{"formula": "cubic Sr3AsBr3", "sg": "Pm-3m", "xc": "r2SCAN+SOC", "directionally averaged hole effective mass (harmonic mean) [m0]": 0.404}
{"formula": "monoclinic Nb-Ni-Al compound NbNi3Al4", "sg": "Pm", "xc": "PBEsol", "formation energy from the elements [eV per atom]": -0.43}
{"formula": "rhombohedral NaZnSeH", "sg": "R-3m", "case": "+0.75% biaxial strain in the (11-20) plane", "xc": "PET-OMAD-S (machine-learned potential)", "strain energy [meV per atom]": 0.392, "average in-plane normal stress (+ tensile, − compressive) [GPa]": 0.455}
{"formula": "BaAu2P4", "sg": "Fddd", "case": "+2% biaxial strain in the (010) plane", "xc": "HISS", "remark": "without LO-TO splitting", "ω_max(Γ) [cm-1]": 493}
{"formula": "monoclinic silver lead iodide Ag2PbI4", "sg": "C2/m", "xc": "DD-RSH-CAM", "theoretical min. direct gap [eV]": 3.768}
{"formula": "triclinic CsSiS3", "sg": "P-1", "case": "+1.5% uniaxial strain along [100], other dimensions held", "xc": "PBEsol", "lowest zone-center optical phonon frequency (negative if imaginary) [cm-1]": 49.78, "⟨ε∞⟩": 4.746, "directionally averaged long-wavelength refractive index": 2.179}
{"formula": "trigonal Sc3HfSb2C2", "sg": "P3m1", "xc": "LAK", "electronic density of states near the Fermi level (within about 0.2 eV) [states/eV per atom]": 0.469}
{"formula": "orthorhombic zinc tantalum oxide Zn3Ta2O8", "sg": "Cmce", "xc": "PBEsol", "⟨ε∞⟩": 4.312, "directionally averaged long-wavelength refractive index": 2.077}